formula; system; functional; remark; Bader charge of Ne [e]; largest displacement of an atom of the glass [Å]; strain energy of the glass [eV]
amorphous HfSiO4; one Ne atom, at one cell's lowest site, centred 3.07 Å from the nearest atom of the undisturbed glass, closest contact Ne to O 3.09 Å, at rest; r²SCAN+rVV10; a learned potential made the glass; -0.02; 0.02; 0.00
normal-density SiO₂ continuous random network generated by bond switching; one Ne atom, guest at the saddle point in one glass model's migration bottleneck, inside a ring with 8 Si and 8 O members, centred 2.15 Å from the nearest atom before gas insertion, tightest contact Ne to O 2.43 Å; r²SCAN+rVV10; the glass is a bond-switching model; -0.03; 0.30; 0.18
OSG (SiCOH) with two methyl groups per three Si atoms (modeled as Si₂₇C₁₈O₄₅H₅₄); one Ne atom, solute at rest in its lowest-energy site in one amorphous cell, centred 2.84 Å from the nearest atom of the solute-free host, minimum solute–host separation r(Ne–H) = 2.85 Å; r²SCAN+rVV10; the glass is a bond-switching model; -0.02; 0.02; 0.00
amorphous sp²-bonded BN; one Ne atom, at one cell's lowest site, centred 2.86 Å from the nearest atom of the undisturbed glass, closest contact Ne to N 2.90 Å, at rest; r²SCAN+rVV10; the glass is a bond-switching model; -0.03; 0.04; 0.00
OSG (SiCOH) with one methyl group per Si atom (modeled as Si₂₂C₂₂O₃₃H₆₆); one Ne atom, TS geometry at one supercell's bottleneck, centred 1.28 Å from the nearest atom of the empty host, with a closest Ne–H contact of 2.22 Å; r²SCAN+rVV10; the glass is a bond-switching model; -0.02; 1.33; 0.23
Si₄₀O₄₀N₁₈C₁₀H₁₄ model of amorphous SiOCN with 11 at.% hydrogen; one Ne atom, solute at rest in its lowest-energy site in one amorphous cell, centred 2.68 Å from the nearest atom of the solute-free host, minimum solute–host separation r(Ne–H) = 2.70 Å; r²SCAN+rVV10; the glass is a bond-switching model; -0.01; 0.03; 0.00
borophosphosilicate glass (Si₂₈B₆P₄O₇₅, B:P:Si = 3:2:14); one Ne atom, at the limiting constriction of one cell, ringed by 7 Si, 1 B, 3 P and 11 O atoms, centre 2.42 Å from the nearest atom of the unperturbed matrix, nearest contact Ne–O at 2.53 Å, in the transition state; r²SCAN+rVV10; the glass is a bond-switching model; -0.02; 0.29; 0.07
hydrogenated amorphous silicon-carbon alloy (a-SiC:H) with 42 at.% H (model composition Si₄₀C₄₄H₆₀); one Ne atom, saddle point at one simulation cell's bottleneck, Si9C9 ring, centered 1.67 Å from the closest atom of the pristine glass, closest contact Ne···H = 2.05 Å; r²SCAN+rVV10; the glass is a bond-switching model; -0.06; 0.51; 0.31